La3Cd2Sn4 (C2/m) by r2SCAN meta-GGA -> density of states within about 0.2 eV of the Fermi level 0.448 states/eV per atom
MgLa3Ru (Pm-3m), +1% biaxial strain in the (001) plane by AM05 -> density of states within about 0.2 eV of the Fermi level 0.929 states/eV per atom, energy relative to the unstrained cell 2.015 meV/atom, mean in-plane stress, positive in tension 0.883 GPa
VFeIrNi (Pmmm) by DFT-LDA (remark: doubtful) -> density of states within about 0.2 eV of the Fermi level 0.696 states/eV per atom, mean Fermi velocity 3.009 10⁵ m/s, spin polarisation near the Fermi level -30.99 %, largest spin moment on one atom 1.820 μB
rhombohedral NiCu<sub>4</sub>Al<sub>2</sub> (No. 166) by SG4 -> density of states within about 0.2 eV of the Fermi level 0.374 states/eV per atom
hexagonal Fe<sub>2</sub>CoPd (No. 187) by DFT (PBEsol) -> density of states within about 0.2 eV of the Fermi level 1.096 states/eV per atom, mean Fermi velocity 2.424 10⁵ m/s, spin polarisation near the Fermi level -68.84 %, largest spin moment on one atom 2.671 μB
Nb2As2P (Cm) by rMS-RPBEl -> density of states within about 0.2 eV of the Fermi level 0.619 states/eV per atom
tetragonal Fe<sub>7</sub>Sn (No. 139), at the lattice parameters of Fe<sub>7</sub>Ge by MS0 -> density of states within about 0.2 eV of the Fermi level 0.554 states/eV per atom, spin polarisation near the Fermi level -11.93 %, largest spin moment on one atom 2.673 μB
tetragonal RuRhCo<sub>2</sub>Al<sub>4</sub> (No. 139), biaxially strained by -0.75% in the (001) plane by r2SCAN meta-GGA -> density of states within about 0.2 eV of the Fermi level 0.239 states/eV per atom, energy relative to the unstrained cell 1.811 meV/atom, mean in-plane stress, positive in tension -3.160 GPa
CoNiAl (P3m1) by DFT-LDA -> density of states within about 0.2 eV of the Fermi level 1.032 states/eV per atom, spin polarisation near the Fermi level -48.28 %, largest spin moment on one atom 1.666 μB
trigonal HfSnS<sub>2</sub>Te<sub>2</sub> (No. 164) by HSE06+D3(BJ) -> density of states within about 0.2 eV of the Fermi level 0.135 states/eV per atom
monoclinic Ni<sub>3</sub>Cu<sub>2</sub>Al (No. 12) by LDA (VWN) -> density of states within about 0.2 eV of the Fermi level 0.473 states/eV per atom
Ag4Al3 (I4mm), +2.4% biaxial strain in the (001) plane by revTPSS -> density of states within about 0.2 eV of the Fermi level 0.416 states/eV per atom
tetragonal Ru<sub>3</sub>CoAl<sub>4</sub> (No. 139) by DFT (PBEsol) -> density of states within about 0.2 eV of the Fermi level 0.660 states/eV per atom
tetragonal ZnSc<sub>2</sub>Zr (No. 123) by BEEF-vdW -> density of states within about 0.2 eV of the Fermi level 1.102 states/eV per atom, mean Fermi velocity 2.211 10⁵ m/s
orthorhombic LaAgInGa<sub>2</sub> (No. 44), at the lattice parameters of LaCuInGa<sub>2</sub> by r2SCAN meta-GGA -> density of states within about 0.2 eV of the Fermi level 0.269 states/eV per atom
tetragonal Sr<sub>3</sub>Tl (No. 123), at the lattice parameters of Sr<sub>3</sub>Al by r2SCAN meta-GGA (remark: doubtful) -> density of states within about 0.2 eV of the Fermi level 0.912 states/eV per atom, mean Fermi velocity 3.737 10⁵ m/s
orthorhombic V<sub>3</sub>B<sub>4</sub> (No. 71), at 4 GPa by rSCAN -> density of states within about 0.2 eV of the Fermi level 0.382 states/eV per atom
tetragonal Mn<sub>4</sub>FePtNi<sub>4</sub> (No. 99), biaxially strained by +0.8% in the (001) plane by optB88-vdW -> density of states within about 0.2 eV of the Fermi level 0.830 states/eV per atom, spin polarisation near the Fermi level -18.26 %, largest spin moment on one atom 3.396 μB
orthorhombic YGa (No. 63), under uniaxial strain of +2% in the [100] direction by HSE06 hybrid DFT -> density of states within about 0.2 eV of the Fermi level 0.620 states/eV per atom, mean Fermi velocity 3.300 10⁵ m/s, energy relative to the unstrained cell 2.682 meV/atom, uniaxial stress, positive in tension 1.795 GPa
tetragonal MnCo<sub>5</sub>Ga<sub>4</sub> (No. 123) by HSEsol -> density of states within about 0.2 eV of the Fermi level 0.353 states/eV per atom, spin polarisation near the Fermi level -17.64 %, largest spin moment on one atom 3.719 μB
tetragonal PtCo<sub>4</sub> (No. 87) by r2SCAN meta-GGA -> density of states within about 0.2 eV of the Fermi level 0.943 states/eV per atom, spin polarisation near the Fermi level -73.19 %, largest spin moment on one atom 1.928 μB
monoclinic TaPt<sub>2</sub>Se<sub>3</sub>Te<sub>3</sub> (No. 8), at 2 GPa by HISS -> density of states within about 0.2 eV of the Fermi level 0.378 states/eV per atom
tetragonal Mn<sub>2</sub>PbAl (No. 123) by HSE03 -> density of states within about 0.2 eV of the Fermi level 0.551 states/eV per atom, spin polarisation near the Fermi level -46.66 %
trigonal Cu<sub>2</sub>Al<sub>3</sub> (No. 164), uniaxial [1-100] strain of +2.4%, laterally clamped by HSE06 hybrid DFT -> density of states within about 0.2 eV of the Fermi level 0.201 states/eV per atom